Formula & Symmetry & System & Functional & Remark & Result \\
\hline
Rb3GdV2O8 & P-3m1 & - & r2SCAN + spin-orbit coupling & - & magneto-crystalline anisotropy energy density K_MCA -0.018 MJ/m³; magnetocrystalline anisotropy (MCA) -0.028 meV per magnetic atom \\
Pt2MnGa & I4/mmm & - & r2SCAN + spin-orbit coupling & - & orbital moment μL of Pt for spins parallel to the c axis 0.039 Bohr magnetons; orbital moment μL of Mn for spins parallel to the c axis 0.045 Bohr magnetons; orbital moment μL of Ga for spins parallel to the c axis 0.001 Bohr magnetons; orbital moment per Pt atom (M ∥ a) 0.023 Bohr magnetons; orbital moment per Mn atom (M ∥ a) 0.028 Bohr magnetons; orbital moment per Ga atom (M ∥ a) -0.002 Bohr magnetons \\
PbCo2(HPO3)3 & Cm & - & r2SCAN+U & - & root mean square displacement (RMSD) of O along the crystallographic a axis at 298 K 0.115 Å; u_rms(O) along b at 298 K 0.116 Å; 298 K rms displacement ⟨u_c²⟩^(1/2) of oxygen atoms 0.116 Å \\
MgO2H2 (0001)/Bi2OS2 (001) stack & - & - & r2SCAN+rVV10 with HSE06 band edges & - & barrier height for holes going from MgO2H2 to Bi2OS2 -0.69 eV; barrier height for electrons going from Bi2OS2 to MgO2H2 5.19 eV \\
TaFeCoPt & Pmmm & - & r2SCAN + spin-orbit coupling & - & magneto-crystalline anisotropy energy density K_MCA 0.42 MJ/m³; magnetocrystalline anisotropy (MCA) 0.070 meV per magnetic atom; anisotropy field Ba 2.5 T; dimensionless magnetic hardness (κ) 1.72; upper limit of the energy product 35 kJ/m³ \\
Cu2Al2Te3S & C2 & - & r2SCAN+rVV10 & - & root mean square displacement (RMSD) of Te along the crystallographic a axis at 298 K 0.098 Å; u_rms(Te) along b at 298 K 0.097 Å; 298 K rms displacement ⟨u_c²⟩^(1/2) of tellurium atoms 0.095 Å; root mean square displacement (RMSD) of S along the crystallographic a axis at 298 K 0.093 Å; u_rms(S) along b at 298 K 0.097 Å; 298 K rms displacement ⟨u_c²⟩^(1/2) of sulfur atoms 0.099 Å \\
Mn2CuAu9 & P4/mmm & - & r2SCAN meta-GGA & - & EFG asymmetry (Mn) 0.18 \\
Ti2FePt2CuAl2 & P-4m2 & - & r2SCAN + spin-orbit coupling & - & magneto-crystalline anisotropy energy density K_MCA -0.22 MJ/m³; magnetocrystalline anisotropy (MCA) -0.16 meV per magnetic atom \\
Mg2Ga5Al2 & P-1 & - & r2SCAN meta-GGA & - & elastic tensor component C25 0.2 GPa; elastic tensor component C34 -3.1 GPa; elastic tensor component C35 -0.8 GPa; elastic tensor component C36 -0.9 GPa \\
Bi4GeTe6S & P-3m1 & - & r2SCAN + spin-orbit coupling & The undoped crystal's own electrons and holes change the coefficient by 10 μV/K or more up to 10¹⁹ per cm³ at 300 K, up to 10²⁰ at 600 K and up to 10²⁰ at 900 K, and the second set's often at heavier doping and lower temperature too. Those values, of which some even have their sign reversed, hang on the gap, and on giving electrons and holes the same relaxation time. r2SCAN can close a real gap. HSE06 gives these bands a gap of 0.06 eV & ratio of a-axis electrical conductivity to relaxation time at room temperature without doping 0.76 ×10¹⁸ per Ω m s; ratio of a-axis electrical conductivity to relaxation time at 600 K without doping 2.6 ×10¹⁸ per Ω m s; ratio of a-axis electrical conductivity to relaxation time at 900 K without doping 5.1 ×10¹⁸ per Ω m s; intrinsic electrical conductivity in the c direction divided by the relaxation time at room temperature 0.046 ×10¹⁸ per Ω m s; intrinsic electrical conductivity in the c direction divided by the relaxation time at 600 K 0.27 ×10¹⁸ per Ω m s; intrinsic electrical conductivity in the c direction divided by the relaxation time at 900 K 0.62 ×10¹⁸ per Ω m s \\
ordered Sr0.75Ca0.25HfO3 & Pm & vacant Hf site (Va_Hf), Wyckoff 2c, x = 0.49, y = 0.25, z = 0.97 & r2SCAN with HSE06 band edges & - & number of unpaired electrons in the +2 charge state 0.00; number of unpaired electrons in the +1 charge state 1 \\
CaBiO3 & R3 & - & r2SCAN meta-GGA & - & 298 K rms displacement ⟨u_c²⟩^(1/2) of calcium atoms 0.090 Å; 298 K rms displacement ⟨u_c²⟩^(1/2) of bismuth atoms 0.072 Å; 298 K rms displacement ⟨u_⊥c²⟩^(1/2) of oxygen atoms 0.092 Å \\